{"formula": "polar Pca2₁ phase of ZrO2 with 12.5 cat.% La and 12.5 cat.% Nb", "case": "stress-free, one quasi-random Zr24La4Nb4O64 cell", "xc": "PBEsol", "remark": "not checked against measurements; the polar phase is strongly distorted", "mean optical dielectric constant": 5.55}
{"formula": "amorphous In-Ga-Zn oxide (In:Ga:Zn = 3:2:1)", "case": "O atom (bonded to 2 Ga and 1 Zn at 1.83 to 2.03 Å), defect-free, quenched sample 2", "xc": "r2SCAN with semicore states", "remark": "such values missed their lab check; a learned potential made the glass", "¹⁷O QCC (C_Q) [MHz]": 5.24}
{"formula": "second transition state in the aqueous cleavage of the Mo-O bond of MoO2(OH)-OMoO2OH (a cluster model of MoO3) by two HF", "case": "3 further explicit waters, etchant at 1 mol/L, its parts already together, a path on which the metal first binds the new group; at this point: Mo-F forms and H transfer", "xc": "ωB97M-V/SMD//B3LYP-D4", "Wiberg bond index of the Mo–O bond to the leaving group": 0.66, "q_IAO(central Mo) [e]": 1.95, "leaving O atom charge (IAO) [e]": -0.79}
{"formula": "clean TiN(100)", "case": "reaction MoCp2H2 → MoH2(C5H5)* + C5H5* (MoCp2H2 = bis(cyclopentadienyl)dihydridomolybdenum) at a full inhibitor layer of butanethiol (bound by BuSH → C4H9S* + ½ H2; 5.6 per nm²), 1.78 nm² cell", "xc": "r2SCAN+rVV10", "remark": "not checked against measurements; from a constrained structure, not a true saddle; the inhibitors move aside, over an unknown barrier; the reference layer relaxed to a lower form", "transition-state level, with the zero of energy at the separated reactants [eV]": 7.60, "activation barrier from the adsorbed state [eV]": 7.99, "ETS(inhibited) − ETS(uninhibited), each at its best site [eV]": 9.68}
{"formula": "OH-terminated α-cristobalite SiO2(101) bearing 4.9 single Si–OH groups per square nanometer", "case": "Mo atom (in C3H7Cl3MoO; bonded to O and 3 Cl, and to 2 O of the surface) of the adsorbed product of the step O-MoCl4* + iPrOH → O-MoCl3(OiPr)* + HCl (earlier: MoCl5 binds at O-H and loses Cl as HCl), coverage 0.61 per nm²", "xc": "r2SCAN+rVV10", "remark": "the product may have lower forms", "Mo–O bond length [Å]": 1.80, "length of the shortest molybdenum–chlorine bond [Å]": 2.26, "longest Mo-Cl bond distance [Å]": 2.43, "distance from Mo to the nearest surface O atom [Å]": 1.88, "distance from Mo to the farthest surface O atom bonded to it [Å]": 2.34, "z coordinate relative to the highest non-hydrogen atom of the slab without adsorbate [Å]": 1.3}
{"formula": "amorphous In-Ga oxide (In:Ga = 1:2)", "case": "Ga atom (bonded to 4 O at 1.85 to 1.93 Å), defect-free, quenched sample 2", "xc": "r2SCAN", "remark": "such values missed their lab check; a learned potential made the glass", "⁷¹Ga QCC (C_Q) [MHz]": 15.1, "η (EFG)": 0.84}
{"formula": "Al0.83Sc0.17N (wurtzite), Y content 8.33% of cation sites", "case": "stress-free, one quasi-random Al36Sc8Y4N48 cell, single domain", "xc": "HSE06", "remark": "not checked against measurements", "e33 [C/m2]": 2.19, "e31 [C/m2]": -0.72, "e15 [C/m2]": -0.31, "piezoelectric stress constant e31,f of a clamped thin film [C/m2]": -1.84}
{"formula": "gaseous SnMe3(dmae)", "case": "name: (2-dimethylaminoethoxo)trimethyltin", "xc": "PBE0-D3(BJ)//ωB97X-D3(BJ)", "remark": "not checked against measurements; the ion is at best metastable; a dipole-bound anion wouldn't show in this basis", "adiabatic electron affinity (EA_a) [eV]": -0.38}
{"formula": "Al adatom on Al-terminated Cmmm Al2Ti(001)", "case": "ideal cut, lowest-energy termination, with the a axis shorter than b", "xc": "r2SCAN", "remark": "not checked against measurements; this ideal face wouldn't be stable in equilibrium", "Vineyard attempt frequency across [100] [THz]": 21, "size of the imaginary frequency along the reaction coordinate at the transition state, jump across [100] [THz]": 2.2}
{"formula": "Mo(110)-(2×1)-O (θ = 1/2, 3-fold hollow sites)", "case": "Si atom (in SiH3; bonded to 3 H, and to O of the surface) of reacted SiH4 (split into SiH3 (on O) and H (on Mo)), coverage 0.89 per nm²", "xc": "PBEsol ΔSCF on r2SCAN+rVV10 geometries", "remark": "its lab check passed, but had no case like this; other products may be lower", "Si 2p3/2 core-level binding energy (CLBE, Fermi-level reference, aligned to one measured peak) [eV]": 101.22}
{"formula": "gas-phase ion-pair formation e⁻ + Co(allyl)(CO)2 → Co(allyl)(CO)⁻ + CO⁺ + e⁻", "xc": "B2GP-PLYP-D3(BJ)//ωB97X-D3(BJ)", "remark": "not checked against measurements; the double hybrid and the other functionals disagree; spin-contaminated", "thermochemical threshold Eth(0 K) [eV]": 16.07}
{"formula": "gaseous SeMe(vinyl)⁺", "case": "doublet, cation of: methyl(vinyl)selenium", "xc": "ωB97X-D3(BJ)", "shortest central atom–ligand distance d(Se–C) [Å]": 1.832, "longest Se–C distance from the central atom to a ligand [Å]": 1.924, "bond angle ∠(C–Se–C) [degrees]": 101}
{"formula": "the gas-phase reaction SnMe2 → SnMe + Me", "xc": "a collision-limit estimate on r2SCAN-D4//PBE0-D3(BJ)", "remark": "not checked against measurements; spin-orbit coupling is treated only roughly", "log10 k∞ (s⁻¹), upper bound, 200 °C": -6.2, "log10 k∞ (s⁻¹), upper bound, 300 °C": -2.1, "log10 k∞ (s⁻¹), upper bound, 400 °C": 0.8}
{"formula": "initially bare Si(111), with adatoms and rest atoms (2×2), after adsorbing 3.9 H per nm²", "case": "reaction 1/2 H2(g) → H(surface), 1.53 nm² cell", "xc": "rev-vdW-DF2//r2SCAN+rVV10", "remark": "r2SCAN+rVV10 missed its lab check on metals", "mean ΔE_rxn from zero up to this coverage [eV]": -0.76, "mean energy of reaction for raising the coverage from 2.6 per nm² to this value [eV]": -0.52}
{"formula": "Si32P4O74 model of phosphosilicate glass with one phosphorus atom per eight silicon atoms", "case": "one CH4 molecule, at one cell's bottleneck, in a ring of 7 Si, 2 P and 9 O atoms, centred 1.8 Å from the nearest atom of the undisturbed glass, closest contact H to O 2.02 Å", "xc": "PBE0-D3(BJ) on r2SCAN+rVV10 geometries", "remark": "not checked against measurements; the glass is a bond-switching model", "permeation barrier (highest point on the lowest-barrier path through the glass, relative to the free gas) [eV]": 1.69, "migration barrier from the lowest-energy site to the highest saddle point on the most favorable path through the glass [eV]": 1.98}
{"formula": "single interstitial Co atom in a-Al2O3", "case": "charge 0, mean over cells", "xc": "r2SCAN+rVV10 on r2SCAN geometries", "remark": "not checked against measurements; a learned potential made the glass; charge or spin leaves the guest in some cells", "migration barrier over 10 Å from the lowest-energy site [eV]": 2.14}